Calculated properties

Task: estimate the HSE06 + spin-orbit coupling result for holes in CaLaAgF6 (P3) (remark: The holes are so heavy that they may hop rather than move in bands, which the calculation assumes).
Answer: Seebeck coefficient S at T = 600 K and doping concentration 1e+18 cm⁻³ 812 μV K⁻¹, Seebeck coefficient S at T = 600 K and doping concentration 1e+19 cm⁻³ 614 μV K⁻¹, Seebeck coefficient S at T = 600 K and doping concentration 1e+20 cm⁻³ 415 μV K⁻¹ and Seebeck coefficient S at T = 600 K and doping concentration 1e+21 cm⁻³ 216 μV K⁻¹

Q: What does r2SCAN + spin-orbit coupling give for hole-type charge carriers in Ba3In2O5Cl2 (I4/mmm)?
A: The Seebeck coefficient S at T = 600 K and doping concentration 1e+18 cm⁻³ is 622 μV K⁻¹, the Seebeck coefficient S at T = 600 K and doping concentration 1e+19 cm⁻³ is 424 μV K⁻¹, the Seebeck coefficient S at T = 600 K and doping concentration 1e+20 cm⁻³ is 226 μV K⁻¹ and the Seebeck coefficient S at T = 600 K and doping concentration 1e+21 cm⁻³ is 62 μV K⁻¹.